Calculated properties

the reaction Al(CH3)2* → Al(CH3)* + CH3* on Mo(321) by harmonic transition-state theory on rev-vdW-DF2 (remark: this method missed its lab check on barriers) → log10 of the forward rate constant in s⁻¹ at 200 °C 12.5, log10 of the forward rate constant in s⁻¹ at 300 °C 12.6, log10 of the forward rate constant in s⁻¹ at 400 °C 12.7, log10 of the reverse rate coefficient in s⁻¹ per surface site at 300 °C, for unit coverages of the reacting species 7.5
Ru(10-15) surface reaction cyclo[CH2CH2CHCHCH]* → HCp* + H* (HCp = cyclopentadiene) by harmonic transition-state theory on optB88-vdW//rev-vdW-DF2 (remark: the same calculation in rev-vdW-DF2 missed its lab check on barriers) → log10 of the forward rate constant in s⁻¹ at 200 °C 11.1, log10 of the forward rate constant in s⁻¹ at 300 °C 11.4, log10 of the forward rate constant in s⁻¹ at 400 °C 11.6, log10 of the reverse rate coefficient in s⁻¹ per surface site at 300 °C, for unit coverages of the reacting species 6.7